Calculated properties

r2SCAN + T-matrix and Boltzmann transport run on rutile GeO2 [P42/mnm], C on O's site, charge -1, 1 unpaired electron, no free-carrier scattering, 1e20 defects/cm³, averaged over directions (remark: this method missed its lab check on dopants that give free carriers; leaves out scattering by the defect's spin or reorientation) finished: lattice thermal conductivity at 300 K with defect scattering from the mass difference only = 53.3 W/(m K)
DD-r2SCAN + one-dimensional multiphonon theory with HSE06 coupling run on rutile titanium dioxide, Os(Ti) center, total magnetic moment 2 μB for q = +2 and 3 μB for q = +1 (remark: depends on the cell's size; the host also self-traps holes; from an extrapolated curve; depends on where the coupling is taken; such values missed their lab check badly, and real capture can be far faster) finished: direct multiphonon-emission cross section for valence-band hole capture at 300 K, q = +1 = 5.4e-18 cm²
HSE06 ΔSCF on r2SCAN geometries run on amorphous mixed oxide of indium, gallium and zinc in the atomic proportions 2:1:3, defect-free quenched configuration #4 (remark: such values missed their lab check; a learned potential made the glass) finished: shift in the average binding-energy separation (O 1s minus In 3d) with respect to crystalline In2O3 = -0.10 eV, Δ[E_B(O 1s) − E_B(Ga 2p)] (mean binding energies, relative to crystalline β-Ga2O3) = -0.56 eV, shift in the average binding-energy separation (O 1s minus Zn 2p) with respect to crystalline ZnO = -0.45 eV
r2SCAN+rVV10 run on p(2×2) asymmetric-dimer reconstruction of clean Si(100), surface Si atom (bonded to 3 Si, and to C of the adsorbate; 0.4 Å below the adsorbate-free surface's top heavy atom; one of 2 alike) beside the adsorbed product of the step MgCp2 → Mg(C5H5)* + C5H5*, adsorbed at an areal density of 0.85/nm² (remark: the product may have lower forms) finished: smallest bonded Si–Si distance = 2.33 Å, upper end of the Si–Si bond-length range = 2.41 Å, r(Si_surf–C_ads) = 2.14 Å
rev-vdW-DF2//r2SCAN+rVV10 run on (110) face of In0.5Ga0.5As with no preadsorbed species, etch step *AsH + HBr(g) → Br (on 1 In) + *AsH-H (HBr splitting its H-Br bond; once the site has reacted with 1 HBr), 1.46 nm² supercell (remark: not checked against measurements; the alloy is an ordered stand-in) finished: adsorption energy E_ads before reaction (negative = exothermic) = -0.67 eV, relative energy of the product (separated reactants = 0) = -0.50 eV
transition-state theory with Eckart tunneling on ωB97M-V//ωB97X-D3(BJ) run on the gas-phase ligand exchange MoOF4 + SiH2I2 → MoOF3I + SiH2FI (remark: not checked against measurements; part of the path wasn't followed, so the barrier may be higher) finished: common logarithm of the high-pressure limiting rate coefficient in cm³ molecule⁻¹ s⁻¹ at 100 °C = -21.6, common logarithm of the high-pressure limiting rate coefficient in cm³ molecule⁻¹ s⁻¹ at 200 °C = -20.2, common logarithm of the high-pressure limiting rate coefficient in cm³ molecule⁻¹ s⁻¹ at 300 °C = -19.3, common logarithm of the high-pressure limiting rate coefficient in cm³ molecule⁻¹ s⁻¹ at 400 °C = -18.6
LAK on r2SCAN geometries run on amorphous mixed oxide of indium, gallium and zinc in the atomic proportions 5:1:6, O atom (bonded to 1 In and 3 Zn at 1.99 to 2.17 Å), defect-free quenched configuration #6 (remark: such values missed their lab check; a learned potential made the glass) finished: ¹⁷O quadrupolar coupling constant C_Q = -4.91 MHz
r2SCAN+rVV10//rev-vdW-DF2 run on AlH3(N(CH3)3) adsorbed on Al-terminated Ni2Al3(10-11) (remark: the same calculation in rev-vdW-DF2 missed its lab check) finished: ΔE_ads (negative for stable adsorption) = -2.41 eV, formation energy w.r.t. Al(s) + CH4(g) + NH3(g) + H2(g) = 0.52 eV
dielectric-dependent range-separated hybrid r2SCAN run on Si_Ge point defect in unsupported puckered 2D GeS (remark: one charge is never the lowest in HSE06 (negative U); a charge is only barely stable; such values missed their lab check) finished: trap level E_t − E_v (0/-1) = 3.01 eV, trap depth E_c − E_t (0/-1) = 0.45 eV, CTL (0/-1) w.r.t. vacuum = -3.13 eV
r2SCAN+rVV10 run on a 6-layer stack of MoS2 in AbA CaC AbA CaC AbA BcB stacking, sites lettered from the bottom, anions in capitals (remark: not checked against measurements) finished: VB edge position at Γ relative to E_vac on the upper side = -5.578 eV, projected weight of the highest-energy valence band state on layer 1 from the bottom = 2 %, projected weight of the highest-energy valence band state on layer 2 from the bottom = 13 %, projected weight of the highest-energy valence band state on layer 3 from the bottom = 27 %, projected weight of the highest-energy valence band state on layer 4 from the bottom = 28 %, projected weight of the highest-energy valence band state on layer 5 from the bottom = 23 %
HSEsol run on θ-alumina, Mg(Al)–Hf(Al) center, energetically preferred configuration in each charge state (remark: not checked against measurements) finished: relaxation volume in charge state -1 with the Fermi level at the valence band maximum = 16.6 Å³, relaxation volume at charge -1, Fermi level at the bottom of the conduction band = 9.4 Å³
DFT (r2SCAN) run on amorphous mixed oxide of indium, gallium and zinc in the atomic proportions 1:4:1, In atom (bonded to 5 O; 3.07 Å from the defect) at interstitial H (charge +1; as a hydroxyl; nearest metals Ga at 2.4 Å, Ga at 2.4 Å, Ga at 2.7 Å, In at 3.1 Å and Ga at 3.1 Å) (remark: such values missed their lab check, which had only other elements; a learned potential made the glass) finished: ¹¹⁵In quadrupole coupling C_Q (eQV_zz/h) = 152 MHz, η (EFG) = 0.52